Relaxed structures from a DFT study of N at the coincidence interface of Cu(111) with Al-terminated wurtzite AlN(0001)

They can include metastable forms and reference structures, such as a clean host or a free molecule. Learned potentials proposed many of the starting structures, and made any amorphous part.

A slab (Al36Cu91N36, net moment 0.2 μB), relaxed in r2SCAN with the first 31 atoms held:
163
Lattice="8.849 2.1896 0 -6.3207 6.5687 0 0 0 35.53" pbc="T T F"
Al -0.415 1.694 14.159
Al 2.531 2.423 14.184
Al 5.483 3.157 14.184
Al -2.521 3.886 14.184
Al 0.422 4.619 14.184
Al 3.371 5.346 14.184
Al -4.636 6.073 14.159
Al -1.685 6.801 14.184
Al 1.267 7.539 14.159
N 2.531 8.751 14.692
N -2.099 2.185 14.769
N 0.847 2.913 14.765
N 3.795 3.642 14.85
N 1.684 5.836 14.769
N 4.637 6.56 14.765
N -3.369 7.286 14.769
N -0.42 8.023 14.765
N -1.261 5.102 14.871
Cu 2.531 8.751 16.649
Cu 6.308 2.038 16.653
Cu -1.423 2.163 16.673
Cu 3.805 2.225 16.668
Cu 1.149 2.268 16.653
Cu -0.071 4.347 16.747
Cu 2.562 4.343 16.668
Cu -2.511 4.448 16.747
Cu 5.018 4.36 16.668
Cu 1.365 6.431 16.673
Cu -1.203 6.511 16.747
Cu 3.928 6.621 16.653
Cu -3.726 6.712 16.673
Al 5.889 1.514 6.493
Al 0.86 2.847 6.518
Al 4.636 6.563 6.497
Al 0.011 0.044 6.592
Al 2.92 0.755 6.563
Al 3.823 3.614 6.589
Al 6.743 4.325 6.602
Al -1.283 5.102 6.919
Al 1.71 5.842 6.934
N -2.543 3.856 7.215
N 0.431 4.587 7.183
N 3.405 5.331 7.226
N -4.632 6.066 7.223
N -1.687 6.834 7.193
N 1.257 7.563 7.2
N -0.423 1.716 7.282
N 2.533 2.443 7.259
N 5.481 3.156 7.288
Al -4.631 6.073 9.142
Al -1.692 6.842 9.148
Al -0.418 1.7 9.178
Al 2.532 2.428 9.158
Al 5.481 3.156 9.175
Al -2.551 3.859 9.162
Al 0.433 4.58 9.179
Al 3.409 5.333 9.166
Al 1.257 7.571 9.16
N -1.266 5.104 9.681
N 1.691 5.834 9.684
N -6.313 6.562 9.75
N -3.37 7.292 9.75
N 0.853 2.908 9.773
N 3.795 3.639 9.768
N 6.743 4.372 9.772
N 4.639 6.563 9.759
N -0.422 8.023 9.763
Al -1.265 5.104 11.648
Al 0.852 2.909 11.685
Al 3.795 3.64 11.673
Al 6.744 4.374 11.683
Al 1.689 5.832 11.656
Al -6.314 6.562 11.671
Al 4.638 6.562 11.677
Al -3.367 7.291 11.67
Al -0.422 8.023 11.68
N -0.418 1.699 12.241
N 0.417 4.622 12.241
N -4.628 6.074 12.239
N 1.266 7.529 12.228
N 2.539 2.425 12.267
N 5.476 3.159 12.267
N -2.519 3.895 12.257
N 3.368 5.341 12.253
N -1.681 6.795 12.254
Cu 5.039 1.443 18.731
Cu -0.021 1.451 18.685
Cu 2.499 1.489 18.713
Cu 3.795 3.641 18.737
Cu 6.307 3.593 18.712
Cu 1.269 3.662 18.73
Cu 2.58 5.839 18.713
Cu 5.077 5.817 18.73
Cu -5.042 5.85 18.685
Cu 1.278 7.999 18.685
Cu -1.273 3.617 18.765
Cu 0.028 5.832 18.766
Cu -2.54 5.852 18.765
Cu 1.26 0.715 20.781
Cu -2.53 2.893 20.805
Cu 0.005 2.901 20.798
Cu 2.527 2.909 20.802
Cu 5.054 2.902 20.802
Cu 7.587 2.9 20.78
Cu -3.796 5.092 20.798
Cu -1.263 5.094 20.809
Cu 1.276 5.098 20.805
Cu 3.796 5.095 20.802
Cu -2.536 7.292 20.806
Cu 0.001 7.29 20.798
Cu 2.532 7.287 20.781
Cu 2.524 8.74 22.849
Cu -1.267 2.168 22.857
Cu 1.262 2.168 22.858
Cu 3.788 2.172 22.867
Cu 6.317 2.172 22.858
Cu -2.533 4.358 22.863
Cu -0.001 4.359 22.863
Cu 2.527 4.359 22.867
Cu 5.051 4.359 22.867
Cu -3.799 6.55 22.857
Cu -1.269 6.551 22.863
Cu 1.262 6.552 22.857
Cu 3.786 6.55 22.858
Cu -0.008 1.441 24.921
Cu 2.521 1.441 24.925
Cu 5.05 1.443 24.926
Cu -1.272 3.631 24.924
Cu 1.257 3.63 24.926
Cu 3.785 3.632 24.932
Cu 6.314 3.632 24.926
Cu -5.066 5.822 24.921
Cu -2.537 5.821 24.923
Cu -0.007 5.822 24.923
Cu 2.52 5.822 24.926
Cu 5.048 5.822 24.926
Cu 1.257 8.012 24.921
Cu 1.253 0.706 26.981
Cu -2.539 2.896 26.982
Cu -0.011 2.895 26.981
Cu 2.517 2.895 26.984
Cu 5.047 2.895 26.984
Cu 7.575 2.895 26.981
Cu -3.805 5.086 26.981
Cu -1.276 5.085 26.98
Cu 1.253 5.085 26.982
Cu 3.781 5.085 26.984
Cu -2.539 7.275 26.982
Cu -0.01 7.275 26.981
Cu 2.517 7.275 26.981
Cu -1.274 2.164 29.023
Cu 1.253 2.163 29.024
Cu 3.782 2.164 29.025
Cu 6.311 2.164 29.024
Cu -2.539 4.354 29.022
Cu -0.011 4.353 29.022
Cu 2.517 4.353 29.025
Cu 5.046 4.354 29.024
Cu -3.803 6.543 29.023
Cu -1.275 6.543 29.022
Cu 1.253 6.543 29.023
Cu 3.781 6.543 29.024
Cu 2.518 8.732 29.024

A slab (Al36Cu91N37), relaxed in r2SCAN with the first 31 atoms held:
164
Lattice="8.849 2.1896 0 -6.3207 6.5687 0 0 0 35.53" pbc="T T F"
Al -0.415 1.694 14.159
Al 2.531 2.423 14.184
Al 5.483 3.157 14.184
Al -2.521 3.886 14.184
Al 0.422 4.619 14.184
Al 3.371 5.346 14.184
Al -4.636 6.073 14.159
Al -1.685 6.801 14.184
Al 1.267 7.539 14.159
N 2.531 8.751 14.692
N -2.099 2.185 14.769
N 0.847 2.913 14.765
N 3.795 3.642 14.85
N 1.684 5.836 14.769
N 4.637 6.56 14.765
N -3.369 7.286 14.769
N -0.42 8.023 14.765
N -1.261 5.102 14.871
Cu 2.531 8.751 16.649
Cu 6.308 2.038 16.653
Cu -1.423 2.163 16.673
Cu 3.805 2.225 16.668
Cu 1.149 2.268 16.653
Cu -0.071 4.347 16.747
Cu 2.562 4.343 16.668
Cu -2.511 4.448 16.747
Cu 5.018 4.36 16.668
Cu 1.365 6.431 16.673
Cu -1.203 6.511 16.747
Cu 3.928 6.621 16.653
Cu -3.726 6.712 16.673
Al 0.844 2.91 6.504
Al 3.795 3.642 6.502
Al -1.262 5.102 6.501
Al 4.638 6.563 6.504
Al -0.418 8.021 6.504
Al 2.531 8.751 6.513
Al 6.746 4.371 6.877
Al 1.687 5.833 6.878
Al -3.37 7.29 6.875
N -0.398 1.691 7.237
N 2.526 2.446 7.229
N 5.465 3.141 7.23
N -2.531 3.906 7.23
N 0.408 4.6 7.229
N 3.394 5.339 7.229
N -4.648 6.059 7.236
N -1.663 6.799 7.23
N 1.26 7.555 7.236
Al -0.396 1.69 9.165
Al 2.526 2.448 9.156
Al 5.464 3.139 9.157
Al -2.532 3.908 9.156
Al 0.407 4.598 9.156
Al 3.396 5.338 9.157
Al -4.649 6.058 9.166
Al -1.66 6.799 9.156
Al 1.26 7.557 9.166
N 6.742 4.373 9.716
N 1.688 5.828 9.715
N -3.366 7.293 9.716
N 0.849 2.914 9.766
N 3.795 3.642 9.761
N -1.262 5.102 9.761
N 4.638 6.558 9.766
N -0.423 8.023 9.766
N 2.531 8.751 9.763
Al 0.849 2.914 11.678
Al 3.795 3.642 11.669
Al 6.743 4.375 11.658
Al -1.261 5.102 11.669
Al 1.686 5.829 11.658
Al 4.638 6.558 11.678
Al -3.365 7.291 11.658
Al -0.422 8.023 11.678
Al 2.531 8.751 11.676
N -0.423 1.702 12.237
N -4.625 6.076 12.238
N 1.264 7.528 12.237
N 2.539 2.424 12.262
N 5.478 3.163 12.262
N -2.521 3.887 12.264
N 0.421 4.618 12.264
N 3.369 5.339 12.262
N -1.684 6.8 12.264
Cu -0.019 1.45 18.686
Cu 5.039 1.444 18.731
Cu 2.498 1.489 18.713
Cu 3.795 3.641 18.738
Cu 6.306 3.594 18.714
Cu 1.269 3.663 18.73
Cu 2.581 5.838 18.711
Cu 5.076 5.816 18.732
Cu -5.042 5.852 18.685
Cu 1.278 7.999 18.685
Cu -1.273 3.617 18.766
Cu 0.029 5.832 18.767
Cu -2.539 5.85 18.767
Cu 1.262 0.715 20.785
Cu -2.528 2.892 20.806
Cu 0.007 2.9 20.799
Cu 2.528 2.909 20.802
Cu 5.053 2.901 20.803
Cu 7.588 2.899 20.779
Cu -3.795 5.092 20.798
Cu -1.262 5.093 20.812
Cu 1.278 5.098 20.806
Cu 3.797 5.096 20.803
Cu -2.537 7.292 20.806
Cu 0 7.29 20.799
Cu 2.533 7.287 20.78
Cu -1.262 2.167 22.86
Cu 1.265 2.168 22.86
Cu 3.787 2.172 22.871
Cu 6.319 2.174 22.857
Cu -2.532 4.357 22.862
Cu 0.003 4.358 22.861
Cu 2.53 4.361 22.865
Cu 5.053 4.359 22.863
Cu -3.798 6.55 22.86
Cu -1.269 6.549 22.863
Cu 1.263 6.556 22.855
Cu 3.79 6.554 22.862
Cu 2.527 8.743 22.851
Cu -0.001 1.44 24.934
Cu 2.522 1.435 24.938
Cu 5.051 1.437 24.922
Cu -1.265 3.629 24.921
Cu 1.263 3.626 24.923
Cu 3.787 3.631 24.931
Cu 6.316 3.627 24.925
Cu -5.066 5.822 24.934
Cu -2.538 5.818 24.921
Cu -0.004 5.82 24.919
Cu 2.521 5.823 24.923
Cu 5.053 5.82 24.926
Cu 1.261 8.013 24.917
Cu 1.257 0.704 27.012
Cu -2.528 2.887 26.97
Cu 0.001 2.894 26.993
Cu 2.509 2.894 26.991
Cu 5.04 2.891 26.972
Cu 7.585 2.884 26.987
Cu -3.796 5.094 26.989
Cu -1.273 5.086 26.967
Cu 1.255 5.082 26.968
Cu 3.787 5.094 26.972
Cu -2.54 7.267 26.994
Cu -0.004 7.274 26.967
Cu 2.517 7.28 26.993
Cu 6.278 2.148 29.001
Cu -1.295 2.165 29.015
Cu 3.801 2.182 29.017
Cu -2.505 4.327 29
Cu -0.001 4.374 29.008
Cu 2.526 4.391 29.003
Cu 5.049 4.352 29.009
Cu -1.256 6.525 29.008
Cu 1.234 6.536 29.008
Cu 3.794 6.519 29.017
Cu 1.264 2.268 29.139
Cu -3.709 6.482 29.14
Cu 2.425 8.683 29.137
N 1.256 0.701 30.055

A slab (Al36Cu91N37), relaxed in r2SCAN with the first 31 atoms held:
164
Lattice="8.849 2.1896 0 -6.3207 6.5687 0 0 0 35.53" pbc="T T F"
Al -0.415 1.694 14.159
Al 2.531 2.423 14.184
Al 5.483 3.157 14.184
Al -2.521 3.886 14.184
Al 0.422 4.619 14.184
Al 3.371 5.346 14.184
Al -4.636 6.073 14.159
Al -1.685 6.801 14.184
Al 1.267 7.539 14.159
N 2.531 8.751 14.692
N -2.099 2.185 14.769
N 0.847 2.913 14.765
N 3.795 3.642 14.85
N 1.684 5.836 14.769
N 4.637 6.56 14.765
N -3.369 7.286 14.769
N -0.42 8.023 14.765
N -1.261 5.102 14.871
Cu 2.531 8.751 16.649
Cu 6.308 2.038 16.653
Cu -1.423 2.163 16.673
Cu 3.805 2.225 16.668
Cu 1.149 2.268 16.653
Cu -0.071 4.347 16.747
Cu 2.562 4.343 16.668
Cu -2.511 4.448 16.747
Cu 5.018 4.36 16.668
Cu 1.365 6.431 16.673
Cu -1.203 6.511 16.747
Cu 3.928 6.621 16.653
Cu -3.726 6.712 16.673
Al 0.844 2.911 6.504
Al 3.795 3.642 6.502
Al -1.262 5.102 6.501
Al 4.638 6.563 6.503
Al -0.417 8.021 6.503
Al 2.531 8.752 6.512
Al 6.746 4.372 6.878
Al 1.688 5.833 6.878
Al -3.369 7.291 6.877
N -0.398 1.691 7.237
N 2.526 2.446 7.23
N 5.466 3.141 7.23
N -2.53 3.906 7.23
N 0.409 4.601 7.229
N 3.394 5.34 7.229
N -4.647 6.06 7.236
N -1.662 6.799 7.23
N 1.261 7.556 7.236
Al -0.396 1.69 9.166
Al 2.526 2.449 9.157
Al 5.464 3.14 9.157
Al -2.532 3.908 9.157
Al 0.408 4.598 9.156
Al 3.397 5.339 9.156
Al -4.649 6.058 9.165
Al -1.66 6.799 9.156
Al 1.26 7.558 9.165
N 6.742 4.373 9.716
N 1.689 5.829 9.715
N -3.366 7.293 9.715
N 0.849 2.915 9.766
N 3.795 3.642 9.761
N -1.261 5.102 9.762
N 4.638 6.558 9.766
N -0.422 8.023 9.766
N 2.531 8.751 9.763
Al 0.849 2.914 11.678
Al 3.795 3.642 11.669
Al 6.743 4.375 11.658
Al -1.261 5.102 11.67
Al 1.686 5.829 11.658
Al 4.638 6.558 11.678
Al -3.365 7.291 11.658
Al -0.422 8.023 11.678
Al 2.531 8.751 11.676
N -0.423 1.702 12.238
N -4.625 6.076 12.238
N 1.264 7.528 12.237
N 2.539 2.424 12.262
N 5.478 3.163 12.262
N -2.521 3.887 12.264
N 0.421 4.619 12.264
N 3.369 5.339 12.262
N -1.684 6.801 12.264
Cu 5.038 1.443 18.728
Cu -0.02 1.452 18.685
Cu 2.498 1.49 18.713
Cu 3.794 3.642 18.738
Cu 6.307 3.593 18.711
Cu 1.269 3.662 18.73
Cu -5.042 5.849 18.688
Cu 2.579 5.838 18.715
Cu 5.075 5.816 18.732
Cu 1.279 8 18.687
Cu -1.272 3.616 18.765
Cu 0.029 5.832 18.763
Cu -2.539 5.851 18.766
Cu 1.262 0.717 20.784
Cu -2.527 2.891 20.804
Cu 0.006 2.902 20.802
Cu 2.526 2.909 20.805
Cu 5.056 2.902 20.795
Cu 7.591 2.901 20.78
Cu -3.796 5.09 20.8
Cu -1.262 5.092 20.809
Cu 1.274 5.098 20.804
Cu 3.798 5.094 20.807
Cu -2.537 7.291 20.804
Cu 0.001 7.289 20.794
Cu 2.534 7.287 20.783
Cu 6.326 2.177 22.849
Cu -1.262 2.17 22.861
Cu 1.261 2.173 22.869
Cu 3.792 2.177 22.857
Cu -2.53 4.357 22.862
Cu -0.002 4.363 22.866
Cu 2.521 4.365 22.868
Cu 5.057 4.359 22.865
Cu 3.789 6.549 22.865
Cu -3.798 6.55 22.856
Cu -1.266 6.553 22.856
Cu 1.263 6.555 22.856
Cu 2.529 8.742 22.852
Cu -0.001 1.436 24.939
Cu 2.53 1.446 24.914
Cu 5.062 1.445 24.9
Cu -1.272 3.621 24.934
Cu 1.239 3.643 24.945
Cu 3.78 3.636 24.912
Cu 6.326 3.625 24.931
Cu -5.058 5.82 24.924
Cu -2.532 5.819 24.916
Cu -0.007 5.822 24.927
Cu 2.517 5.822 24.934
Cu 5.059 5.813 24.93
Cu 1.267 8.005 24.922
Cu 5.019 2.896 26.948
Cu 1.303 0.713 26.976
Cu -2.524 2.845 27.012
Cu -0.044 2.869 27.021
Cu 2.482 2.934 26.951
Cu 7.586 2.853 26.995
Cu -3.774 5.071 26.971
Cu -1.272 5.063 26.967
Cu 1.236 5.141 27.031
Cu 3.775 5.089 26.965
Cu -2.502 7.286 26.952
Cu -0.007 7.28 26.974
Cu 2.547 7.282 26.992
Cu 1.246 2.215 29.014
Cu 3.627 2.185 28.972
Cu -2.468 4.235 29.024
Cu -0.004 4.333 29.032
Cu 4.975 4.347 29.005
Cu 2.471 4.436 29.024
Cu -3.628 6.483 28.99
Cu -1.243 6.453 28.989
Cu 3.871 6.506 29.005
Cu 5.947 2.131 29.077
Cu -5.947 6.535 29.104
Cu -1.29 1.91 29.189
Cu 1.284 6.778 29.158
N 7.579 2.143 29.795
